First-principles data

| compound | case | theory | remark | result |
|---|---|---|---|---|
| V_O near the Al2O3/GaN(0001) interface | 1.1 Å into the amorphous Al2O3 from interface 2, the N face, (000-1), of GaN against Al2O3, total charge +1, reaction: H in the O vacancy → the vacancy + H on a nearby anion | HSE | one path at one site in one model; not checked against measurements | forward barrier height 2.16 eV; reverse activation energy 0.85 eV; energy difference between final and initial states, E_f − E_i 1.31 eV |
| undercoordinated C atom with three Si neighbours near the interface of 4H-SiC/SiO2 on the polar faces of the 4H-SiC | 0.8 Å into the 4H-SiC from interface 2, the C face, (000-1), of 4H-SiC against SiO2, total charge 0, reaction: C-H + HCl → C-Cl + H2 | RPBE | one path at one site in one model; not checked against measurements | forward barrier height 6.28 eV; reverse activation energy 3.71 eV; energy difference between final and initial states, E_f − E_i 2.56 eV |
| regular Si-O bond near the interface of SiO2 on the polar faces of GaN | 1.3 Å into the amorphous SiO2 from interface 1, the Ga face, (0001), of GaN against SiO2, total charge 0, reaction: Si-O + HF → Si-F + H-O | r²SCAN | one path at one site in one model; not checked against measurements | forward barrier height 1.97 eV; reverse activation energy 2.28 eV; energy difference between final and initial states, E_f − E_i -0.31 eV |
| N vacancy near the Si3N4/polar-GaN interfaces | 6.0 Å into the GaN from interface 2, the N face, (000-1), of GaN against Si3N4, total charge +1, reaction: the N vacancy + H2 → 2 H on its cations | HSE | one path at one site in one model; the H2 is bound to the site; the start is hardly a minimum; not checked against measurements | forward barrier height 0.03 eV; energy difference between final and initial states, E_f − E_i -1.83 eV |